Calculated properties

LiCoN in Pnma by r2SCAN meta-GGA → formation enthalpy -0.3 eV per atom
Hf5In in Cmmm, No. 65 by r2SCAN meta-GGA (remark: metallic, and in good metals electrons carry most of the heat) → bulk modulus divided by modulus of rigidity 2.26, longitudinal elastic wave velocity (vl) 3.65 km/s, speed of sound (transverse waves) 1.92 km/s, mean sound speed 2.15 km/s, Debye temperature θD 229 K, minimum lattice contribution to the thermal conductivity 0.53 W/m·K
SrPdTeO6 in P312, No. 149 by r2SCAN meta-GGA → in-plane electron effective mass m*ab 2.2 m_e, effective mass of electrons along the crystallographic c axis 6.7 m_e
Ba2CuMoO6 in I4/mmm, No. 139 by r2SCAN meta-GGA → formation enthalpy -2.4 eV per atom
BaSn4 in I4/mmm, No. 139 by r2SCAN meta-GGA → real part of the dielectric function at 633 nm 0.78, imaginary part of the dielectric constant at a wavelength of 633 nm 19
Li3Mg(CO3)(PO4) in P2_1, No. 4 by r2SCAN meta-GGA → nearest-neighbour bond length d(C–O) 1.28 Å, nearest-neighbour bond length d(P–O) 1.54 Å, nearest-neighbour bond length d(Li–O) 1.95 Å, nearest-neighbour bond length d(Mg–O) 1.96 Å
K3Zn2F8 in R-3m, No. 166 by r2SCAN meta-GGA → nearest-neighbour bond length d(Zn–F) 1.85 Å, nearest-neighbour bond length d(K–F) 2.54 Å
TaCrZn in R-3m, No. 166 by r2SCAN meta-GGA → net spin magnetic moment including spin–orbit interaction 0.43 μB per formula unit